DFT results

According to HSE06 + SOC, conduction-band electrons in ordered Ba0.5Sr0.5CuSF (P4mm, #99) has a highest power factor over relaxation time (300 K) of 8.5 ×10¹⁰ W/(m K² s), a highest power factor over relaxation time (600 K) of 18 ×10¹⁰ W/(m K² s) and a highest power factor over relaxation time (900 K) of 28 ×10¹⁰ W/(m K² s).